Simulation summary

HSE06 ΔSCF on r2SCAN+rVV10 geometries gives an N atom (in C11H24HfN3; bonded to H, 2 C and Hf) of reacted HfCp(NMe2)3 (turned into C11H24HfN3 (with H from the slab, on O)) on OH- and NH-covered beta-phase Si₃N₄(0001) (6.0 and 6.0 per nm², respectively) (adsorbed at an areal density of 0.67/nm²) (remark: its lab check passed, but had no case like this; the surface is metastable, as it has a lower form; other products may be lower) a N 1s binding energy (referenced to the vacuum level of the adsorbate-free surface, calibrated to one measured line) of 405.43 eV and a nitrogen 1s core-electron binding energy shift (ΔCEBE) from the same level in the substrate of 2.53 eV. HSE06 ΔSCF on r2SCAN+rVV10 geometries gives an N atom (bonded to 2 C and Hf) of intact adsorbed Hf(NEtMe)4 on AlN(101̄0) (clean surface) (adsorbed at an areal density of 0.59/nm²) (remark: its lab check passed, but had no case like this; partly dissociated, with a bond stretched by over 18%; at best metastable, as a reacted form is lower) a N 1s binding energy (referenced to the vacuum level of the adsorbate-free surface, calibrated to one measured line) of 402.98 eV and a nitrogen 1s core-electron binding energy shift (ΔCEBE) from the same level in the substrate of 1.86 eV. RPBE ΔSCF on r2SCAN+rVV10 geometries gives a surface N atom (bonded to 3 Ti, and to Al of the adsorbate; level with the adsorbate-free surface's top heavy atom) beside the adsorbed product of the step N-H* + AlMe2(OiPr) → N-AlMe(OiPr)* + CH4 on TiN(111), with a full layer of NH in the places of the next N (coverage 1.08 per nm²) (remark: its lab check passed, but had no case like this; an idealized termination; the product may have lower forms) a binding energy of the N 1s photoemission line (zero at the Fermi level, calibrated using one measured line) of 395.90 eV and a nitrogen 1s core-electron binding energy shift (ΔCEBE) from the same level in the substrate of -1.32 eV. PBEsol ΔSCF on r2SCAN+rVV10 geometries gives an N atom (bonded to 2 C and Si, and to Al of the surface) of intact adsorbed SiMe2(NMe2)2 on bare (111)-oriented aluminum surface (adsorbed at an areal density of 0.91/nm²) (remark: its lab check passed, but had no case like this; the hole is probably overscreened in this small cell) a binding energy of the N 1s photoemission line (zero at the Fermi level, calibrated using one measured line) of 400.12 eV. PBEsol ΔSCF on r2SCAN+rVV10 geometries gives an N atom (in C9H17N2Zr; bonded to 2 C and Zr; one of 2 alike) of the adsorbed product of the step O-H* + ZrCp(NMe2)3 → O-Zr(C5H5)(NMe2)2* + HNMe2 on hydroxylated α-Al₂O₃(0001) substrate with 5.1 × 10¹⁴ terminal and 5.1 × 10¹⁴ bridging OH groups per cm² (adsorbed at an areal density of 0.73/nm²) (remark: its lab check passed, but had no case like this; the product may have lower forms) a N 1s binding energy (referenced to the vacuum level of the adsorbate-free surface, calibrated to one measured line) of 404.01 eV. HSE06 ΔSCF on r2SCAN+rVV10 geometries predicts that an N atom (in C8H24MoN4; bonded to 2 C and Mo; one of 3 alike) of reacted Mo(NMe2)4 (inserted into a surface Si-O bond) on amorphous SiO2 with 4.1 F per nm² (coverage 0.69 per nm²) (remark: its lab check passed, but had no case like this; one small patch, and a learned potential made the glass; the surface is metastable, as it has a lower form; other products may be lower) has a N 1s binding energy (referenced to the vacuum level of the adsorbate-free surface, calibrated to one measured line) of 403.18 eV. r2SCAN ΔSCF on r2SCAN+rVV10 geometries gives an N atom (bonded to 2 C and Si, and to Hf of the surface; one of 2 alike) of intact adsorbed SiH(NMe2)3 on clean monoclinic HfO₂(1̄11) surface (adsorbed at an areal density of 0.76/nm²) (remark: its lab check passed, but had no case like this) a N 1s binding energy (referenced to the vacuum level of the adsorbate-free surface, calibrated to one measured line) of 403.93 eV. PBEsol ΔSCF on r2SCAN+rVV10 geometries gives an N atom (bonded to 2 C and Ta; one of 4 alike) of intact adsorbed Ta(NMe2)5 on GaAs(110) (clean surface) (adsorbed at an areal density of 0.74/nm²) (remark: its lab check passed, but had no case like this) a N 1s binding energy (referenced to the vacuum level of the adsorbate-free surface, calibrated to one measured line) of 403.00 eV. LAK ΔSCF on r2SCAN geometries predicts that an N atom (bonded to 1 N at 1.40 Å and 4 Ti at 1.99 to 2.13 Å; 2.5 Å from the defect's centre; 0.3 Å into the electrode from the electrode's outer plane) at interstitial O (2.3 Å into the electrode from the electrode's outer plane) in a stack of TiN(001)/monoclinic HfO₂(010)/TiN(001) capacitor (remark: atoms' shifts narrowly missed their lab check; one small model of the interface; the stack has a lower, rebuilt form; includes a wider rearrangement of the stack; atoms move off their sites) has a N 1s CEBE (zero at E_F, scale calibrated to one measured line) of 397.94 eV and a ΔBE of N 1s (reference: mean line inside the electrode, defect absent) of 0.97 eV. r2SCAN ΔSCF on r2SCAN+rVV10 geometries predicts that an N atom (bonded to 2 C and Si) of intact adsorbed SiH(NMe2)3 on clean monoclinic ZrO₂(1̄11) surface (adsorbed at an areal density of 0.75/nm²) (remark: its lab check passed, but had no case like this) has a N 1s binding energy (referenced to the vacuum level of the adsorbate-free surface, calibrated to one measured line) of 403.02 eV. r2SCAN ΔSCF on r2SCAN+rVV10 geometries predicts that an N atom (in C4H14N2OZr; bonded to H, 2 C and Zr; donating an H bond to O) of the adsorbed product of the step O-Zr(NMe2)3* + H2O → O-Zr(NMe2)2(OH)* + HNMe2 (earlier: Zr(NMe2)4 binds at O-H and loses NMe2 as HNMe2) on a-Ta₂O₅ (4.7 OH/nm²) (adsorbed at an areal density of 0.79/nm²) (remark: its lab check passed, but had no case like this; one small patch, and a learned potential made the glass; the surface is metastable, as it has a lower form; one NMe2 had taken a further hydrogen beforehand, which the equation doesn't show; the product may have lower forms) has a N 1s binding energy (referenced to the vacuum level of the adsorbate-free surface, calibrated to one measured line) of 404.72 eV. PBEsol ΔSCF on r2SCAN+rVV10 geometries predicts that an N atom (bonded to C and Mo, and to 2 Ru of the surface) of intact adsorbed Mo(NtBu)2(NMe2)2 on bare (0001)-oriented ruthenium surface (adsorbed at an areal density of 0.63/nm²) (remark: its lab check passed, but had no case like this; partly dissociated, with a bond stretched by over 18%) has a binding energy of the N 1s photoemission line (zero at the Fermi level, calibrated using one measured line) of 397.38 eV. PBEsol ΔSCF on r2SCAN+rVV10 geometries gives an N atom (in C2H6N; bonded to 2 C, and to Si of the surface) of reacted HfCp(NMe2)3 (split into C9H17HfN2 (on Ge) and C2H6N (on Si)) on Si₀.₅Ge₀.₅(100)-p(2×2) (clean, asymmetric-dimer model) (adsorbed at an areal density of 0.82/nm²) (remark: its lab check passed, but had no case like this; one random arrangement of the alloy; other products may be lower) a N 1s binding energy (referenced to the vacuum level of the adsorbate-free surface, calibrated to one measured line) of 403.15 eV. r2SCAN ΔSCF on r2SCAN+rVV10 geometries gives an N atom (bonded to 2 C and Ti; one of 2 alike) of intact adsorbed Ti(NMe2)4 on p(2×2) asymmetric-dimer reconstruction of clean Ge(100) (adsorbed at an areal density of 0.78/nm²) (remark: its lab check passed, but had no case like this; less sure, as electrons probably drifted into a level that the hole pulls down) a N 1s binding energy (referenced to the vacuum level of the adsorbate-free surface, calibrated to one measured line) of 402.96 eV. r2SCAN ΔSCF on r2SCAN+rVV10 geometries predicts that an N atom (in C6H18N3Sn; bonded to 2 C and Sn) of the adsorbed product of the step Sn(NMe2)4 → Sn(NMe2)3* + NMe2* on clean (101̄0) surface of wurtzite ZnO (adsorbed at an areal density of 0.75/nm²) (remark: its lab check passed, but had no case like this; the product may have lower forms) has a N 1s binding energy (referenced to the vacuum level of the adsorbate-free surface, calibrated to one measured line) of 403.40 eV. r2SCAN ΔSCF on HSE06 geometries predicts that an N atom (bonded to 3 Ge at 1.82 to 1.88 Å; 3.7 Å from the defect's centre; 0.9 Å into the amorphous GeO2 from the interface) at a Ge dangling bond (backed by three Ge) (charge 0; spin moment 1 μB; 0.9 Å into the Ge from the interface) in a stack of GeO₂/Ge(001) structure after nitridation (remark: atoms' shifts narrowly missed their lab check; one small model of the interface; the mean of any spin-split line) has a N 1s BE (vs. Ge VBM, calibrated to one measured peak) of 397.64 eV.